DFT results

At the r2SCAN level, rock-salt europium(II) selenide [#225] shows a volumetric mass density of 6.68 g/cm³, a formation energy with respect to competing phases of -545 meV atom⁻¹, an E_coh of 4.69 eV per atom and a D(E_F) of 0.24 per eV per atom. Experiment gives it a density of 6.45 g/cm³ (halite) and a cohesive energy of 861.8 kJ/mol (atomisation enthalpy at 298.15 K, weighted average of three measurements, Knudsen effusion mass spectrometry).
According to PBE, tetragonal MgInAlS₄ [#82] has a volume per atom of 24.2 Å^3/atom.